First-principles data

monoclinic In₄TeSeS₂ in Cm, 2D sheet, 1L by PBE+D3(BJ) → heat of formation -0.41 eV atom⁻¹
tetragonal SnRbCsBr₄Cl₂ in I-4m2 by TPSS (remark: doubtful: it includes the strain energy of another functional's geometry) → heat of formation -1.43 eV atom⁻¹
Na3Sc3Ag6AsP5 in P3 by DFT-PBE → heat of formation -0.55 eV atom⁻¹
trigonal GaBP₂ in P3m1 by PBE+D4 (remark: doubtful: it includes the strain energy of another functional's geometry) → heat of formation -0.18 eV atom⁻¹
monoclinic AlAgSSe in Cc by PW91 (remark: doubtful: it includes the strain energy of another functional's geometry) → heat of formation -0.72 eV atom⁻¹
In4PN3 in P-43m by PBE+D3(BJ) (remark: doubtful: it includes the strain energy of another functional's geometry) → heat of formation 0.09 eV atom⁻¹
CuPt-ordered InAs₀.₅Sb₀.₅ by PET-MAD-S 1.6 (machine-learned potential) → heat of formation -0.28 eV atom⁻¹
orthorhombic ordered Hf₀.₅Zr₀.₅O₂ in Pban by DFT (LDA) (remark: doubtful: it includes the strain energy of another functional's geometry) → heat of formation -3.84 eV atom⁻¹
trigonal Co₃FeAl₂ in P-3m1 by DFT-PBEsol → heat of formation -0.43 eV atom⁻¹
trigonal ordered Cd₀.₅Zn₀.₅S in P3m1 by DFT-PBEsol → heat of formation -0.68 eV atom⁻¹
orthorhombic PdNiGe₂ in Pmn2₁ by DFT (LDA) (remark: doubtful: it includes the strain energy of another functional's geometry) → heat of formation -0.38 eV atom⁻¹
ordered Mg₀.₇₅Cd₀.₂₅I₂, 2D sheet by PBE+D4 (remark: doubtful: it includes the strain energy of another functional's geometry) → heat of formation -1.22 eV atom⁻¹
orthorhombic Ni₂Hf₃Si₃ in Cmcm by DFT-r2SCAN → heat of formation -0.90 eV atom⁻¹
monoclinic BiSbSe₂Te in P2/m, 2D sheet, 1L by PBE+D3(BJ) → heat of formation -0.18 eV atom⁻¹
orthorhombic Co₃Ti₂GeSi₃ in Amm2 by DFT (LDA) (remark: doubtful: it includes the strain energy of another functional's geometry) → heat of formation -0.51 eV atom⁻¹
arsenopyrite-type FeSbS by DFT-PBE (remark: doubtful: it includes the strain energy of another functional's geometry) → heat of formation -0.35 eV atom⁻¹